Simulation summary

| compound | symmetry | system | functional | remark | result |
|---|---|---|---|---|---|
| tetragonal Cd2SnSe4 | I-42m, No. 121 | Au replacing Cd (Au_{Cd}), 1/10 substitution | RS-DDH | - | theoretical gap between filled and empty levels 0.922 eV; net spin moment of the cell 1 μB; largest spin moment on one atom 0.229 μB |
| cubic AgBC4N4 | P-43m, No. 215 | Cl replacing N (Cl_{N}), 1/16 substitution | PBEsol | - | theoretical gap between filled and empty levels 0.889 eV |
| Tl2HgSiTe4 | I-42m | neutral H interstitial, 32-atom cell | mBEEF | - | theoretical gap between filled and empty levels 0.000 eV |
| monoclinic Ga7N4P3 | Cm, No. 8 | As replacing N (As_{N}) (site 2 of 4), 1/12 substitution | PBEsol | - | theoretical gap between filled and empty levels 0.000 eV |
| triclinic ZrSn3SSe7 | P1, No. 1 | Te replacing Se (Te_{Se}) (site 1 of 7), 1/14 substitution | rVV10 | - | theoretical gap between filled and empty levels 0.000 eV |
| LiVF6 | C2/m | O substituting for F (site 2 of 2), 4.17% O | HISS | - | theoretical gap between filled and empty levels 4.201 eV; net spin moment of the cell 1 μB; largest spin moment on one atom 0.881 μB |
| monoclinic HfMoSb4 | Cm, No. 8 | - | HSE06 | - | theoretical gap between filled and empty levels 0.061 eV |
| monoclinic PbSnS2 | C2/m, No. 12 | - | HSE06 | - | theoretical gap between filled and empty levels 0.180 eV |
| trigonal Sn3As2Se6 | P-3, No. 147 | - | MS-PBEl | - | theoretical gap between filled and empty levels 0.062 eV |
| tetragonal Cu2TlAlSe4 | I-42m, No. 121 | Ni replacing Cu (Ni_{Cu}), 1/8 substitution | r²SCAN | doubtful: the moment doesn't fit the electron count, so bands are partly filled on this k-mesh | theoretical gap between filled and empty levels 0.000 eV |
| tetragonal Ge2SiN4 | I-42d, No. 122 | Al replacing Ge (Al_{Ge}), Al doping level: 12.5% | DD-r2SCANH | - | theoretical gap between filled and empty levels 0.000 eV; net spin moment of the cell 1 μB; largest spin moment on one atom 0.085 μB |
| LiFeO3 | P1 | Ru substituting for Fe (site 2 of 2), 1 in 6 | HSE06 | not the ground state | theoretical gap between filled and empty levels 1.340 eV; net spin moment of the cell 16 μB; largest spin moment on one atom 2.676 μB |